DFT results

Crystal & Space group & Case & Functional & Calculated band gap [eV] \\
\hline
ordered Ga0.4Al0.6Sb & R3m & at 4 GPa & r²SCAN & 1.12 \\
AlRu5 & P-62m & - & LDA+SOC & 0.00 \\